When the third transition state in the aqueous cleavage of the Si-N bond of SiF3-NHSiH3 (a cluster model of silicon nitride) by water (3 further explicit waters, in pure water, associative path; at this point: H transfer) is calculated with B3LYP-D4/C-PCM, the Si–N distance to the leaving group is 1.794 Å and the magnitude of the unstable-mode frequency is 911 cm-1. When the second intermediate in the aqueous cleavage of the Si-N bond of Si(OH)3-NH2 (a cluster model of silicon nitride) by OH⁻ with N(CH3)4⁺ (3 further explicit waters, etchant at 1 mol/L, its parts already together, associative path; at this point: adduct) is calculated with B3LYP-D4/C-PCM, the Si–N distance to the leaving group is 2.019 Å. We ran B3LYP-D4/C-PCM on the sixth intermediate in the aqueous cleavage of the Si-N bond of Si(NHSiH3)2(OH)-NHSiH3 (a cluster model of silicon nitride) by HF with H3PO4 (3 further explicit waters, etchant at 1 mol/L, its parts already together, associative path; at this point: adduct) and found that its Si–N distance to the leaving group is 1.976 Å, its Si-F bond length (entering group) is 1.714 Å and its angle θ between the newly formed bond and the bond to the leaving group (LG) is 177 deg. When the second saddle point along the path for aqueous-phase Si–N cleavage by HF2⁻ in a Si(OH)3–N(SiH3)2 cluster representing silicon nitride (3 further explicit waters, etchant at 1 mol/L, associative path; at this point: H transfer) is calculated with B3LYP-D4/C-PCM, the Si–N distance to the leaving group is 1.932 Å and the magnitude of the unstable-mode frequency is 643 cm-1. We ran B3LYP-D4/C-PCM on the intermediate in the aqueous cleavage of the Si-N bond of Si(OH)2-NH in the ring Si(OH)2NH(SiH2NH) (a cluster model of silicon nitride) by water (3 further explicit waters, in pure water, associative path; at this point: adduct) and found that its Si–N distance to the leaving group is 2.082 Å. When the fourth transition state in the aqueous cleavage of the Si-N bond of Si(NH2)(OH)2-NHSiH3 (a cluster model of silicon nitride) by OH⁻ (3 further explicit waters, etchant at 1 mol/L, associative path; at this point: H transfer) is calculated with B3LYP-D4/C-PCM, the Si–N distance to the leaving group is 1.948 Å and the magnitude of the unstable-mode frequency is 931 cm-1. When TS1 of Si-N scission by HCl(aq) (silicon nitride modeled as the cluster Si(OH)3-NHSiH3) (3 further explicit waters, etchant at 1 mol/L, its parts already together, associative path; at this point: Si-Cl forms) is calculated with B3LYP-D4/C-PCM, the Si–N distance to the leaving group is 1.833 Å, the magnitude of the unstable-mode frequency is 73 cm-1, the forming Si–Cl bond distance is 2.820 Å and the attack angle relative to the bond to the leaving group is 179 deg. When the third transition state in the aqueous cleavage of the Si-N bond of Si(NH2)2(OH)-NHSiH3 (a cluster model of silicon nitride) by water (helped by NH4⁺) (3 further explicit waters, etchant at 1 mol/L, associative path; at this point: H transfer) is calculated with B3LYP-D4/C-PCM, the Si–N distance to the leaving group is 2.016 Å and the magnitude of the unstable-mode frequency is 816 cm-1. We ran B3LYP-D4/C-PCM on the third transition state in the aqueous cleavage of the Si-N bond of SiH(NH2)2-NHSiH3 (a cluster model of hydrogen-rich nitride or polysilazane) by HF2⁻ (3 further explicit waters, etchant at 1 mol/L, associative path; at this point: H transfer) and found that its Si–N distance to the leaving group is 1.942 Å and its magnitude of the unstable-mode frequency is 859 cm-1. When the second intermediate in the aqueous cleavage of the Si-N bond of Si(NHSiH3)(NH2)2-NHSiH3 (a cluster model of silicon nitride) by HF with H3O⁺ (3 further explicit waters, etchant at 1 mol/L, its parts already together, associative path; at this point: adduct) is calculated with B3LYP-D4/C-PCM, the Si–N distance to the leaving group is 1.780 Å. We ran B3LYP-D4/C-PCM on the fourth transition state in the aqueous cleavage of the Si-N bond of Si(NH2)3-N(SiH3)2 (a cluster model of silicon nitride) by water (helped by NH4⁺) (3 further explicit waters, etchant at 1 mol/L, associative path; at this point: 2 H transfers) and found that its Si–N distance to the leaving group is 1.826 Å and its magnitude of the unstable-mode frequency is 1023 cm-1. We ran B3LYP-D4/C-PCM on the fourth transition state in the aqueous cleavage of the Si-N bond of Si(NHSiH3)(NH2)2-NHSiH3 (a cluster model of silicon nitride) by acid hydrolysis with H3O⁺ (3 further explicit waters, etchant at 1 mol/L, associative path; at this point: H transfer) and found that its Si–N distance to the leaving group is 1.815 Å and its magnitude of the unstable-mode frequency is 731 cm-1. When the first transition state in the aqueous cleavage of the Si-N bond of SiF3-N(SiH3)2 (a cluster model of silicon nitride) by HF2⁻ with NH4⁺ (3 further explicit waters, etchant at 1 mol/L, its parts already together, associative path; at this point: Si-F forms) is calculated with B3LYP-D4/C-PCM, the Si–N distance to the leaving group is 1.685 Å, the magnitude of the unstable-mode frequency is 90 cm-1, the forming Si–F bond distance is 2.444 Å and the attack angle relative to the bond to the leaving group is 82 deg. We ran PBE0-D3(BJ) on gaseous Si(NH2)4 and found that its coordination bond length Si-N, central atom to ligand is 1.718 Å, its IAO net atomic charge on the central silicon atom is 1.55 e and its atoms-in-molecules (AIM) charge of the central Si atom is 3.16 e. We ran B3LYP-D4/C-PCM on the second transition state in the aqueous cleavage of the Si-N bond of Si(NH2)3-N(SiH3)2 (a cluster model of silicon nitride) by two HF (3 further explicit waters, etchant at 1 mol/L, its parts already together, associative path; at this point: 2 H transfers) and found that its Si–N distance to the leaving group is 1.755 Å and its magnitude of the unstable-mode frequency is 975 cm-1. We ran B3LYP-D4/C-PCM on the fourth transition state in the aqueous cleavage of the Si-N bond of SiF3-NH2 (a cluster model of silicon nitride) by F⁻ (3 further explicit waters, etchant at 1 mol/L, associative path; at this point: Si-N breaks) and found that its Si–N distance to the leaving group is 3.137 Å and its magnitude of the unstable-mode frequency is 114 cm-1.